First-principles data

We ran mBEEF on AlAs2In3Sb2 [Cmm2, No. 35] and found that its ΔHf is -0.28 eV/atom.
We ran GAM on the beryllium cadmium zinc sulfide Be2CdZnS4 [P3m1, No. 156] and found that its ΔHf is -0.44 eV/atom.